DFT results

Q: What does transition-state theory on HSE06-D3(BJ)//r2SCAN+rVV10 give for the reaction [C4H9O3P]H* + RuO4 → [C4H9O3P]ORuO2(OH)* at a full inhibitor layer of butylphosphonic acid (bound by BuPO3H2 + OH* → PC4H10O3* + H2O; 3.4 per nm²), less one molecule per cell, on amorphous SiO2 film surface with an areal OH density of 4.1/nm² (at a gas pressure of 10 Pa, in a 1.45 nm² simulation cell) (remark: not checked against measurements; its electronic state is in doubt; one patch of a glass that a learned potential made; the slab has a lower form; with estimated vibrations)?
A: The Arrhenius activation energy referenced to the adsorbed state at 250 °C is 1.03 eV, the log k (base 10, k in s⁻¹) for the surface reaction from the adsorbed state at 250 °C is 2.1, the log10(k_−1/s⁻¹) for the reverse step at 250 °C is -10.6 and the base-10 logarithm of the reactive sticking coefficient, 250 °C is -7.8.